Calculated properties

Crystal  System  Method  Wiberg bond order between the central Si and the leaving Ge  IAO charge on the central Si atom [e]  net atomic charge of the leaving Ge from IAO population analysis [e]  Wiberg bond index of the forming Si–F bond
TS1 for Si–Ge bond cleavage in SiH$_2$(GeH$_3$)-GeH$_3$ (SiGe cluster model) by aqueous HF$_2$⁻  no further explicit waters, etchant at 1 mol/L, associative path; at this point: Si-F forms  ωB97M-V/SMD//B3LYP-D4  0.70  0.69  -0.05  0.37